Calculated properties

compound; symmetry; case; method; remark; result; lab value
Ca2Ni12P7; P-6; Mg substituting for Ca (15-fold site), 1 in 4; rVV10; doubtful: it includes the strain energy of another functional's geometry; substitution energy 1.53 eV; -
C2N2Nb3Ta5; P3m1; Sb substitutional on Nb (site 1 of 3), 1-in-12 replacement; r²SCAN-L; -; near-Fermi-level density of states (DOS, window half-width ≈ 0.4 eV) 0.403 states/eV per atom; -
CoGa2; I4/mmm; (100) surface, 5.9 Å film; r²SCAN+rVV10; -; electron work function 4.64 eV; -
Hf3CdHg2Ga6; C2/m; -; MVS; -; near-Fermi-level density of states (DOS, window half-width ≈ 0.4 eV) 0.293 states/eV per atom; -
C40 CrSi2; P6_222; Pt substitutional on Si, 1-in-18 replacement; PBEsol; doubtful: the moment doesn't fit the electron count, so bands are partly filled on this k-mesh; calculated electronic gap between occupied and empty levels 0.000 eV; -
Au4Pd3ScTi; Cm; -; r²SCAN; -; "crystal density 13.50 g/cm³; mean distance to the closest neighbouring atom 2.768 angstrom; lattice parameter a 9.201 angstrom; b lattice parameter 4.000 angstrom; length of lattice vector c 8.552 angstrom; β angle of the conventional unit cell 110.3 °"; -
(101) CaPd4Sn2 surface; I4/mcm; film 8.7 angstroms in thickness; HSE06; -; calculated energy gap 0.00 eV; -
Hf3N6TaZr2; P3m1; S substitutional on N (site 5 of 6), 1-in-24 replacement; r²SCAN+rVV10; -; substitution energy 2.65 eV; -
Al3As3InP; Pm; neutral vacancy on the As sublattice (site 1 of 6), 32-atom supercell; rMS-RPBEl; doubtful; "cell spin magnetic moment 0.187 μB; highest spin moment of any atom 0.027 μB"; -
BiS2Sb5Se4Te3; P1; -; r²SCAN; doubtful; orientationally averaged effective hole mass (harmonic average) 0.452 mₑ; -
BNbO4; F-43m; (110) surface, 5.4 Å film; r²SCAN; -; calculated min. direct gap 0.759 eV; -
Pb6Se5; C2/m; Bi substitutional on Pb (site 2 of 2), 1-in-18 replacement; r²SCAN; doubtful: the cells may differ in a second way, such as a distortion that only some of them made, so their differences needn't come from the stated change; "lattice parameter a 7.454 angstrom; b lattice parameter 12.85 angstrom; length of lattice vector c 7.490 angstrom; average distance from the dopant site to its 5 nearest neighbors 3.111 angstrom; volumetric strain based on volume per atom 0.655 %"; -
As4La5S; I4/mmm; -; r²SCAN; -; V/N 29.0 Å³/atom; -
CsH2N; P2_1/m; -; PBEsol; -; formation energy from the elements -0.41 eV/atom; CsH2N (P4/nmm): formation enthalpy = -118.4 kJ/mol (single crystal, 298 K)
CoRuSi3V; R3m; neutral H in an interstitial position, 24-atom supercell; r²SCAN; -; maximum atomic displacement in the host lattice 0.147 angstrom; -
Pt4SSe5Te2; Pm; neutral Te vacancy (site 2 of 2), 24-atom cell; r²SCAN+rVV10; -; near-Fermi-level density of states (DOS, window half-width ≈ 0.4 eV) 0.310 states/eV per atom; -
(11-20) KO2Tl surface; R-3m; film 6.9 angstroms in thickness; HSE06; -; ionization energy 5.39 eV; -
D019 SnTi3; P6_3/mmc; Ir substitutional on Sn, 1-in-6 replacement; HSE12; -; near-Fermi-level density of states (DOS, window half-width ≈ 0.4 eV) 0.563 states/eV per atom; -
AlGa6InN8; F-43m; neutral Cu in an interstitial position, 32-atom supercell; LDA; doubtful; "cell spin magnetic moment 0.000 μB; highest spin moment of any atom 0.000 μB"; -
AlAsIn2Sb2; I-4m2; -; HSE06; -; "lattice parameter a 4.435 angstrom; length of lattice vector c 18.82 angstrom; crystal density 5.158 g/cm³; mean distance to the closest neighbouring atom 2.675 angstrom; minimum distance between any two atoms 2.672 angstrom"; -
(10-10) Ni2Si6Ti surface; P-3m1; film 6.4 angstroms in thickness; HSE06; -; near-Fermi-level density of states (DOS, window half-width ≈ 0.2 eV) 0.393 states/eV per atom; -
Ge2LaNi2Ti; P-3m1; -; SevenNet-l3i5 (machine-learned potential); without LO-TO splitting; maximum zone-center phonon frequency (no LO-TO splitting) 220 1/cm; -
(001) rock salt PbPo surface; -; film 9.9 angstroms in thickness; WC; doubtful: it includes the strain energy of another functional's geometry; specific surface energy 0.26 J m-2; -
CoSnZn; Ama2; -; PBEsol; -; θ_D from the mean sound velocity 320.9 K; -